Computed values

CCSD(T)//ωB97X-D3(BJ) run on gaseous HfCl4(OH2), name: aquatetrachlorohafnium (remark: not checked against measurements) finished: vertical ionization energy = 11.35 eV, AIE = 10.29 eV, vertical electron affinity = 0.26 eV, AEA = 0.91 eV, vertical photodetachment energy of the anion = 1.92 eV
PBE0-D3(BJ)//ωB97X-D3(BJ) run on gaseous CrO2(OH)(OiPr), name: hydroxo(isopropoxo)dioxochromium (remark: not checked against measurements; the double hybrid and the other functionals disagree) finished: vertical ionization energy = 10.48 eV, vertical electron affinity = 1.85 eV, AEA = 2.73 eV, vertical photodetachment energy of the anion = 3.67 eV
B2GP-PLYP-D3(BJ)//ωB97X-D3(BJ) run on gaseous BH(tBu)2, name: bis(tert-butyl)borane finished: vertical ionization energy = 9.46 eV, AIE = 8.81 eV
PBE0-D3(BJ)//ωB97X-D3(BJ) run on gaseous Pt(CO)3(PMe3), name: tricarbonyl(trimethylphosphine)platinum (remark: not checked against measurements) finished: vertical ionization energy = 7.70 eV, AIE = 7.08 eV, electron affinity (adiabatic, anion in loosely held pieces) = 0.48 eV, VDE of the anion (dissociated into weakly bound fragments) = 1.67 eV